First-principles data

Task: estimate the harmonic transition-state theory on rev-vdW-DF2 result for the reaction Ru(C6H6)(chd)* → Ru(cyclo[CH2CHCHCHCHCH])(C6H6)* + H* on Ru(10-15) precovered with 5.9 O per nm² (1.69 nm² cell, chd: 1,3-cyclohexadiene) (remark: this method missed its lab check on clean surfaces' barriers; the barrier may be far too high, as the path may not begin at the reactant's lowest pose; the layer rearranges into a higher form than its reference, and a lower one may exist; the search may have missed a lower arrangement of the layer; the barrier may be too low, as DFT didn't follow the whole path; may be too fast, as any rise to the separated fragments isn't counted).
Answer: log10 of the reaction probability per collision from the gas (300 °C, if the layer doesn't block it) 0.0

Task: estimate the harmonic transition-state theory on RPBE//rev-vdW-DF2 result for the bond-breaking step (CH3)2NNH2* → CH3N(CH2)NH2* + H* on chlorine-precovered iridium (111), 7.8 Cl nm⁻² (supercell area of 1.03 nm²) (remark: the search may have missed a lower arrangement of the layer; any barrier to entering the layer is left out; may be too fast, as any rise to the separated fragments isn't counted).
Answer: log10 of the reaction probability per collision from the gas (300 °C, if the layer doesn't block it) -20.0

Q: What does harmonic transition-state theory on RPBE//rev-vdW-DF2 give for the reaction Rh(EtCp)(CO)2* → Rh(CO)2* + (EtCp)* on Rh(111) precovered with 7.6 CO per nm² (supercell area of 1.57 nm²) (remark: any barrier to entering the layer is left out; only an estimate, as no saddle converged; may be too fast, as any rise to the separated fragments isn't counted)?
A: The log10 of the reaction probability per collision from the gas (300 °C, if the layer doesn't block it) is -20.5.